First-principles data

We ran PBEsol on the (100) facet of cerium cobalt antimonide (CeCoSb₂) in P4/nmm (8.6 Å thick layer) and found that its work function Φ is 3.88 eV.
When the (110) surface of Y2AuZn in Fm-3m (10.0 Å film) is calculated with OFR2, the work function Φ is 3.46 eV.
We ran r²SCAN on intermetallic Nb₂W₂Mo₃(100) surface in C2/m (14.9 Å thick layer) and found that its work function Φ is 3.87 eV.
We ran r²SCAN on intermetallic RuCo₂Ni(112̄0) surface in R3m (5.1 Å thick layer) (remark: doubtful) and found that its work function Φ is 4.40 eV.
When the (001) surface of Sc5ZrRu6 in Immm (6.7 Å film) is calculated with r²SCAN, the work function Φ is 4.22 eV.
We ran HSE06 on hcp barium metal(101̄0) surface (11.3 Å thick layer) and found that its work function Φ is 2.37 eV. Measurements on Ba (Im-3m) find a work function of 2.51 eV.
When intermetallic Sc₅Ru₄Rh(110) surface in P4/mmm (9.0 Å thick layer) is calculated with r²SCAN, the work function Φ is 4.01 eV.
We ran SCAN+rVV10 on the (110) surface of RuPdP in F-43m (3.9 Å film) and found that its work function Φ is 4.97 eV.